DFT results

In5NP3As [Imm2] by DFT-PBEsol => average volume per atom 24 Å³/atom
half-Heusler LiZnN, -1% uniaxial strain parallel to [111] by DFT-PBEsol (remark: without LO-TO splitting) => highest Γ-point phonon frequency 495 cm⁻¹
Rb2H2Te [C2/c], biaxially strained by +1.6% in the (100) plane by DFT-PBEsol => average volume per atom 30 Å³/atom
vanadium antimonide VSb2 [I4/mcm], biaxially strained by -3% in the (110) plane by DFT-r2SCAN => lowest zone-centre optic mode frequency (negative when imaginary) 117.3 cm⁻¹
Cs2PbCl2At2 [I4/mmm], +2% uniaxial strain parallel to [110] by DFT-r2SCAN => lowest zone-centre optic mode frequency (negative when imaginary) 21.04 cm⁻¹, average high-frequency dielectric constant 3.644, static refractive index n(0) averaged over directions 1.909
aluminum tin selenide AlSnSe3 [P-31m], in the InSnSe3 lattice by DFT (LDA) (remark: doubtful: the gap is so narrow that the bands may be crossed or inverted) => theoretical band gap 0.1 eV
radium aluminum indium bromide RaAlInBr6 [R3] by HSE06+D3(BJ) => highest Gamma-point phonon wavenumber of the calculated cell 383.4 cm⁻¹, mixing energy relative to RaIn2Br6 and RaAl2Br6 in the R3 structure -8.927 meV atom⁻¹
indium tin sulfide In2SnS [I-42d], +1.5% uniaxial strain parallel to [110] by DFT-PBEsol => average volume per atom 31 Å³/atom
Pb3Sn2SeTe4 [R-3m] by RS-DDH => theoretical direct gap Eg,dir 0.491 eV
Cd6S2Te3Se [Cm] by PET-MAD-S 1.6 (machine-learned potential) => average volume per atom 31 Å³/atom
spinel CdIn2O4, +1% [001] uniaxial strain, lateral dimensions fixed by DFT-r2SCAN (remark: without LO-TO splitting) => highest Γ-point phonon frequency 593 cm⁻¹
tin sulfide SnS2 [P21/c] by DFT (LDA) => lowest zone-centre optic mode frequency (negative when imaginary) 39.53 cm⁻¹